Computed values

Crystal  Symmetry  Functional  Remark  Enthalpy of mixing ΔH_mix from the R3m end members SnHgSe2 and SnCdSe2 [meV atom⁻¹]
Sn4Cd3HgSe8  R3m  LDA  doubtful: it includes the strain energy of another functional's geometry  -0.502